First-principles data

## trigonal ordered Zn₀.₅Hg₀.₅S₀.₅Se₀.₅ in P3m1, -4.5% biaxial strain in (10-10), no Poisson relaxation
PBEsol results
mean nearest-neighbour (NN) spacing: 2.338 angstrom
shortest center-to-vertex distance in the Hg coordination polyhedron: 2.467 angstrom
maximum first-shell bond length around mercury: 2.546 angstrom

## tetragonal Al₄SbSe₃ in I4/mmm
mBEEF results
density of states N(E) averaged over approximately EF ± 0.2 eV: 0.350 states/eV per atom

## orthorhombic Sn₂SrSe₃ in Immm
LDA results
remark: doubtful: it includes the strain energy of another functional's geometry
ΔHf: -0.95 eV per atom

## orthorhombic Sn₃HgTeSe₃ in Amm2
WC results
remark: doubtful: it includes the strain energy of another functional's geometry
ΔHf: -0.32 eV per atom

## monoclinic copper indium selenide in C2/m
LDA results
remark: doubtful: it includes the strain energy of another functional's geometry
ΔE vs. R-3m order: 11.59 meV atom⁻¹

## hexagonal SnNiCu in P-62m
r2SCAN results
density of states N(E) averaged over approximately EF ± 0.2 eV: 0.439 states/eV per atom

## rhombohedral strontium hexafluoroplumbate(IV) in R-3
HSE06 results
calculated min. direct gap: 5.982 eV

## orthorhombic In₂B₂As₃Sb in Fmm2, at 0.5 gigapascals
OFR2 results
atomic volume: 21.3 Å^3/atom

## tetragonal MoTa₂Ti in P4/mmm
r2SCAN results
density of states N(E) averaged over approximately EF ± 0.4 eV: 1.221 states/eV per atom
ΔE vs. Fm-3m order: -17.82 meV atom⁻¹

## monoclinic Pb₃CaGe₂O₈ in C2, uniaxial strain ε = -0.5% along [010]
PBEsol results
ΔE vs. the undeformed cell: 0.128 meV atom⁻¹
stress along the uniaxial loading direction (positive for tension): -0.541 GPa

## Ta3Nb4Co6 in R-3m
MACE-MPA-0 (machine-learned potential) results
atomic volume: 14.4 Å^3/atom

## trigonal trizinc dinitride in P-3m1
PBEsol results
reflectivity R(λ = 589 nm): 28.74 %
n at 589 nm: 3.194
optical extinction coefficient at a wavelength of 589 nm: 0.582
n at 193 nm: 2.040
optical extinction coefficient at a wavelength of 193 nm: 1.562

## orthorhombic ordered YAs₀.₂₅Sb₀.₇₅ in Cmmm
MACE-MPA-0 (machine-learned potential) results
ΔHf: -1.25 eV per atom

## tetragonal ordered Ba₀.₅Sr₀.₅ZrO₃ in I-42m
B3LYP results
calculated min. direct gap: 5.504 eV

## orthorhombic BiAu₂Ba₄P in Pmmm, +3.38% shear deformation between [001] and [010]
r2SCAN results
ΔE vs. the undeformed cell: 1.955 meV atom⁻¹
shearing stress: 0.562 GPa

## rhombohedral SbTlF₆ in R-3
PET-MAD-S 1.6 (machine-learned potential) results
lowest q = 0 optical phonon frequency ν_opt (minus sign if imaginary): 41.89 cm^-1